formula, space group, case, functional, remark, m_e* [m_e]
BiSbS3, "P21/m, monoclinic", -, PBE+D3(BJ), -, 0.21
InGaAl4P6, "Cm, monoclinic", -, PBEsol, doubtful, 0.33
ordered Cd0.8Zn0.2Te, "Imm2, orthorhombic", -, PBE, -, 0.06
ordered MoS0.25SeTe0.75, "Pm, monoclinic", -, LDA, -, 0.56
GeHfN2O, "Cm, monoclinic", -, PBEsol, -, 0.56
Na4MoWO8, F-43m, -, PBEsol, doubtful, 6.91
WS2, P63/mmc, "sheet, 3 layers", PBE+D3(BJ), -, 0.56
CsTlSnF6, "P3m1, trigonal", -, PBE+SOC, doubtful, 2.14
Sn3Ge5S4Se4, Pm, "sheet, 2 layers", rev-vdW-DF2, -, 0.26
HfZrO4, P21, -, PBE, -, 1.51
LaScAlGaO6, R3, -, PBEsol, doubtful, 3.34
Ga3SeS2, "C2/m, monoclinic", -, PBE+D3(BJ), -, 0.16
ScSnSbTe4, R3m, -, vdW-DF2, -, 0.34
MgZnSe2, P3m1, -, GLLB-SC, -, 0.16
Bi2Sb2SeTe5, Pm, -, vdW-DF-cx, doubtful: the gap is so narrow that the bands may be inverted, 0.10
Ba3HfO5, I4/mcm, -, PBE+U, -, 0.40
Cs2KGaCl6, "F-43m, cubic", -, PBEsol, -, 0.48
YSc2Al3N6, P2/m, -, mBJ, -, 0.42
Lu2SO2, "Ima2, orthorhombic", -, r2SCAN+D3(BJ), -, 0.51
Sn3ZnO4, Pmm2, -, r2SCAN+D3(BJ)-ATM, -, 0.48
BiSbI6, "R3, rhombohedral", -, PBE+D3, -, 0.49
ordered Mg0.25Zn0.25Cd0.5F2, "Immm, orthorhombic", -, PBE, -, 0.46
ordered AlSe0.5S0.5, -, freestanding sheet, RPBE, doubtful, 0.55
ZrS2 (zirconium disulphide), "Pca21, orthorhombic", -, LDA, -, 0.82